DFT results

Q: What does DFT (r2SCAN) give for Sc35AlSb18P18 (P3m1)?
A: The ρ is 4.57 g/cc, the energy relative to the most stable decomposition products is 42 meV atom⁻¹, the cohesive energy of the solid is 4.83 eV/atom and the DOS at E_F is 0.27 per eV per atom.

Q: What does DFT (r2SCAN) give for lanthanum platinum germanide (La2Pt3Ge) (Pmm2, no. 25)?
A: The ρ is 11.43 g/cc, the energy relative to the most stable decomposition products is 29 meV atom⁻¹, the cohesive energy of the solid is 5.95 eV/atom and the DOS at E_F is 0.49 per eV per atom.

Task: estimate the r2SCAN+rVV10 result for uranium iridium germanide (UIrGe) (Pnma, no. 62).
Answer: ρ 14.82 g/cc, energy relative to the most stable decomposition products -98 meV atom⁻¹, cohesive energy of the solid 6.61 eV/atom and DOS at E_F 0.48 per eV per atom

Task: estimate the DFT (r2SCAN) result for Ba24Nb15O60(SO4) (R3m, no. 160).
Answer: ρ 5.30 g/cc, energy relative to the most stable decomposition products 48 meV atom⁻¹, cohesive energy of the solid 6.27 eV/atom and DOS at E_F 0.18 per eV per atom

Q: What does DFT (r2SCAN) give for Pr2Co2Al intermetallic (Immm, no. 71) (non-spin-polarized)?
A: The ρ is 7.05 g/cc and the DOS at E_F is 0.885 per eV per atom.

Task: estimate the r2SCAN+rVV10 result for CaZrBi (P4/nmm).
Answer: ρ 6.84 g/cc, energy relative to the most stable decomposition products 10 meV atom⁻¹, cohesive energy of the solid 4.31 eV/atom and DOS at E_F 0.27 per eV per atom

Q: What does DFT (r2SCAN) give for Mg4GeN4 (P-1, no. 2)?
A: The ρ is 3.62 g/cc, the energy relative to the most stable decomposition products is 22 meV atom⁻¹ and the cohesive energy of the solid is 4.14 eV/atom.

Task: estimate the r2SCAN+U result for Sr2Mn2O5 (Pbam).
Answer: ρ 5.35 g/cc and energy relative to the most stable decomposition products -20 meV atom⁻¹

Task: estimate the r2SCAN+rVV10 result for bismuth copper telluride (BiCuTe2) (Pnma, no. 62).
Answer: ρ 7.30 g/cc, energy relative to the most stable decomposition products 49 meV atom⁻¹ and cohesive energy of the solid 3.04 eV/atom

Q: What does r2SCAN+rVV10 give for MgGe2Se4 (R3m)?
A: The ρ is 4.95 g/cc, the cohesive energy of the solid is 3.43 eV/atom and the DOS at E_F is 0.407 per eV per atom.

Q: What does rev-vdW-DF2 give for Ti2PSe2 (R-3m, no. 166)?
A: The ρ is 5.01 g/cc, the energy relative to the most stable decomposition products is 6 meV atom⁻¹ and the DOS at E_F is 0.43 per eV per atom.

Q: What does hybrid DFT (HSE06) give for La7Cu16ScO32 (C2)?
A: The ρ is 6.43 g/cc and the energy relative to the most stable decomposition products is 30 meV atom⁻¹.